DFT results

According to hybrid DFT (HSE06), the Va_Si–Li_i center in diamond cubic Si (total magnetic moment 3 μB for q = 0 and 2 μB for q = -1) (remark: the spin is unsure; the carrier changes its orbital on the way; such barriers missed their lab check, and real ones can be far lower) has a Marcus barrier height for electron trapping at the defect with charge 0 of 0.11 eV and an activation barrier for capture of a hole at charge -1, Marcus model of 0.38 eV.
According to hybrid DFT (HSE06), the N_O defect in baddeleyite-type HfO2 (on O bonded to 3 Hf at 2.08 Å on average, magnetization 1 μB per cell at charge +4 and 0 μB per cell at charge +3, not the lowest-energy form at charge +3) (remark: it has rearranged away from the named sites; one charge is never the lowest (negative U); other motions may carry the capture; such barriers missed their lab check, and real ones can be far lower) has a Marcus barrier height for electron trapping at the defect with charge +4 of 0.73 eV.
At the DD-r²SCAN level, N on Ge's site next to Si on Ge's site in diamond-cubic Ge [Fd-3m] (net spin 0 μB at charge +1 and 1 μB at charge 0) (remark: a lower electronic state was found; other motions may carry the capture; the carrier moves to other atoms on the way, and a lower barrier may exist; one charge would lose its carrier to a band; such barriers missed their lab check, and real ones can be far lower) shows a Marcus barrier height for electron trapping at the defect with charge +1 of 0.23 eV.
At the HISS level, the Va_Si defect in zinc-blende Si0.5Ge0.5 (atomically ordered alloy, net magnetization 3 μB/cell (q = -1), 2 μB/cell (q = -2)) (remark: the spin is unsure; the carrier changes its orbital on the way; such barriers missed their lab check, and real ones can be far lower) shows a Marcus barrier height for electron trapping at the defect with charge -1 of 0.00 eV and an activation barrier for capture of a hole at charge -2, Marcus model of 1.30 eV.
According to HISS, Cr on Si's site in alpha-quartz SiO2 [P3221] (net spin 2 μB at charge 0 and 3 μB at charge -1) (remark: such barriers missed their lab check, and real ones can be far lower) has a Marcus barrier height for electron trapping at the defect with charge 0 of 0.73 eV, a height of the crossing point above the initial-state minimum in the configuration coordinate diagram, hole capture at q = -1 of 2.07 eV and an activation barrier for capture of a hole at charge -1, Marcus model of 1.54 eV.
At the HISS level, the As_O defect in β-Ga2O3 [C2/m, monoclinic] (O site with Ga coordination number 3 and average bond distance 1.91 Å, supercell moment 1 μB for charge 0, 0 μB for charge -1) (remark: one charge is never the lowest (negative U); the host also self-traps holes; such barriers missed their lab check, and real ones can be far lower) shows an activation barrier for capture of a hole at charge -1, Marcus model of 1.24 eV.
According to hybrid DFT (HSE06), the Li_Ga–H_i center in wurtzite GaN (total magnetic moment 1 μB for q = 0 and 0 μB for q = -1) (remark: from an extrapolated curve; such barriers missed their lab check, and real ones can be far lower) has a Marcus barrier height for electron trapping at the defect with charge 0 of 1.81 eV, a height of the crossing point above the initial-state minimum in the configuration coordinate diagram, hole capture at q = -1 of 0.00 eV and an activation barrier for capture of a hole at charge -1, Marcus model of 0.00 eV.
According to DFT (r2SCAN), the F_i defect in InGaZnO4 [P2/m, monoclinic] (cation-ordered structure, total magnetic moment 1 μB for q = 0 and 0 μB for q = -1) (remark: from an extrapolated curve; such barriers missed their lab check, and real ones can be far lower) has a Marcus barrier height for electron trapping at the defect with charge 0 of 0.04 eV, a height of the crossing point above the initial-state minimum in the configuration coordinate diagram, hole capture at q = -1 of 0.20 eV and an activation barrier for capture of a hole at charge -1, Marcus model of 0.24 eV.
At the DFT (r2SCAN) level, the Cu_In defect in bixbyite In2O3 (on In bonded to 6 O at 2.18 Å on average, magnetization 2 μB per cell at charge 0 and 1 μB per cell at charge -1, not the lowest-energy form at charge -1) (remark: one charge would lose its carrier to a band; from an extrapolated curve; such barriers missed their lab check, and real ones can be far lower) shows a Marcus barrier height for electron trapping at the defect with charge 0 of 0.21 eV.
At the DD-r²SCAN level, the Ir_i defect in 4H-SiC (total magnetic moment 0 μB for q = +3 and 1 μB for q = +2) (remark: one charge is never the lowest (negative U); such barriers missed their lab check, and real ones can be far lower) shows a Marcus barrier height for electron trapping at the defect with charge +3 of 1.43 eV, a height of the crossing point above the initial-state minimum in the configuration coordinate diagram, hole capture at q = +2 of 0.25 eV and an activation barrier for capture of a hole at charge +2, Marcus model of 0.43 eV.
At the DD-r²SCAN level, the Re_Ga defect in cubic GaAs (total magnetic moment 1 μB for q = +1 and 0 μB for q = 0) (remark: such barriers missed their lab check, and real ones can be far lower) shows an activation barrier for capture of a hole at charge 0, Marcus model of 0.20 eV.
According to HISS, the Be_C defect in C [Fd-3m, cubic] (total magnetic moment 2 μB for q = 0 and 1 μB for q = -1) (remark: the spin is unsure; such barriers missed their lab check, and real ones can be far lower) has an activation barrier for capture of a hole at charge -1, Marcus model of 0.54 eV.
According to DD-r²SCAN, the Va_Al defect in corundum (Al2O3) (total spin moment of 2 μB in the -1 charge state and 1 μB in the -2 charge state, with a metastable structure in the -1 charge state) (remark: such barriers missed their lab check, and real ones can be far lower) has an activation barrier for capture of a hole at charge -2, Marcus model of 0.17 eV.
At the DFT (r2SCAN) level, the Va_Si defect in sinoite (Si2N2O) (total spin moment of 0 μB in the -2 charge state and 1 μB in the -3 charge state, with a metastable structure in the -3 charge state) (remark: a lower electronic state was found; other motions may carry the capture; the carrier changes its orbital on the way; one vibration describes it poorly; such barriers missed their lab check, and real ones can be far lower) shows an activation barrier for capture of a hole at charge -3, Marcus model of 0.02 eV.
At the DD-r²SCAN level, the P_Si defect in beta-Si3N4 (total spin moment of 1 μB in the 0 charge state and 0 μB in the -1 charge state, with a metastable structure in the 0 charge state) (remark: one charge is never the lowest (negative U); it has rearranged away from the named sites; one vibration describes it poorly; other motions may carry the capture; such barriers missed their lab check, and real ones can be far lower) shows a Marcus barrier height for electron trapping at the defect with charge 0 of 0.03 eV.
At the DFT (r2SCAN) level, a vacancy of N in wurtzite AlN [P63mc] (net spin 0 μB at charge +1 and 1 μB at charge 0) (remark: such barriers missed their lab check, and real ones can be far lower) shows a Marcus barrier height for electron trapping at the defect with charge +1 of 0.04 eV, a height of the crossing point above the initial-state minimum in the configuration coordinate diagram, hole capture at q = 0 of 2.35 eV and an activation barrier for capture of a hole at charge 0, Marcus model of 1.94 eV.